MgPd5AlGa (space group I4mm, tetragonal) / PET-OMat-S (machine-learned potential) / cell volume per atom 15.2 Å³ per atom
ScV2Si4 (space group I4/mmm, tetragonal), at 8 GPa / GGA-PBEsol / cell volume per atom 13.0 Å³ per atom
ZnScAlSeTe3 (space group P1, triclinic) / MACE-MPA-0 (machine-learned potential) / cell volume per atom 31.9 Å³ per atom
Ni5Cu (space group P4/mmm, tetragonal) / r²SCAN / cell volume per atom 10.7 Å³ per atom
HfCrRuAl (space group F-43m) / r²SCAN / cell volume per atom 15.5 Å³ per atom
SrCa5Pt3Li3 (space group Cm, monoclinic), at 0.5 GPa / HSE / cell volume per atom 28.3 Å³ per atom
Cd6Be2Se5Te3 (space group P3m1, trigonal) / GGA-PBEsol / cell volume per atom 27.4 Å³ per atom
Na2Se5 (space group C2/m) / r²SCAN / cell volume per atom 25.3 Å³ per atom
V4TiC5 (space group R-3m, rhombohedral), -2% (0001) biaxial strain / r²SCAN / cell volume per atom 8.9 Å³ per atom
Ti5MoFe6 (space group Immm, orthorhombic), +2.4% uniaxial deformation along [100] / SevenNet-0 (machine-learned potential) (remark: doubtful: it relaxed to a cell whose proportions differ from the given one's by over 8%) / cell volume per atom 13.3 Å³ per atom
Ag6Bi2SC4O16 (space group Fd-3) / MACE-MPA-0 (machine-learned potential) / cell volume per atom 14.5 Å³ per atom
TiNbCo5Pt (space group Pmm2, orthorhombic) / DFT-LDA / cell volume per atom 11.6 Å³ per atom
In3AlN3As (space group Pm), +1.2% biaxial strain in the (100) plane / DFT-LDA / cell volume per atom 16.7 Å³ per atom
TiVSi (space group P4/nmm) / GGA-PBEsol / cell volume per atom 14.2 Å³ per atom
WMoSSe2Te (space group P3m1), -1% biaxial strain in the (0001) plane / rev-vdW-DF2 / cell volume per atom 20.6 Å³ per atom
Sc2ZrTiCo4 (space group P4/mmm), +2.4% biaxial strain in the (100) plane / r2SCAN+rVV10 (remark: doubtful) / cell volume per atom 15.5 Å³ per atom
CdBH5 (space group C2/c, monoclinic), -1.5% (001) biaxial strain / GGA-PBEsol / cell volume per atom 9.4 Å³ per atom
Ga5P2AsSb2 (space group I-4m2, tetragonal), -3% (001) biaxial strain / GGA-PBEsol / cell volume per atom 23.0 Å³ per atom
W2SnS5Te (space group Cm) / PET-MAD-S 1.6+D3(BJ) (machine-learned potential) (remark: doubtful: it relaxed to a cell whose proportions differ from the given one's by over 8%) / cell volume per atom 21.3 Å³ per atom
GeSi7 (space group Cm, monoclinic), +0.8% (010) biaxial strain / Tersoff (force field) / cell volume per atom 20.6 Å³ per atom
VNi3Se4 (space group P-42m, tetragonal), -1% (001) biaxial strain / HSE / cell volume per atom 18.6 Å³ per atom
Zr4CoSi4 (space group C2/m, monoclinic) / GGA-PBEsol / cell volume per atom 16.3 Å³ per atom
Cu3AlTe4 (space group I-42m, tetragonal), +2% uniaxial deformation along [001] / GGA-PBEsol / cell volume per atom 25.6 Å³ per atom
Y5ScIn2O2 (space group Amm2, orthorhombic) / MACE-MPA-0 (machine-learned potential) / cell volume per atom 22.0 Å³ per atom